## amorphous InGaZnO4 of low density (5.24 g/cm³), O atom (bonded to 2 In, 1 Ga and 1 Zn; 3.34 Å from the defect) at an O vacancy (charge +2; the missing O was bonded to 1 Ga and 2 Zn; nearest metals Zn at 1.9 Å, Zn at 2.0 Å, Ga at 2.2 Å, Zn at 3.3 Å and Ga at 3.5 Å)
LAK on r²SCAN geometries results
remark: such values missed their lab check; a learned potential made the glass; the sign means little, as η is near 1
C_Q(¹⁷O): -1.92 MHz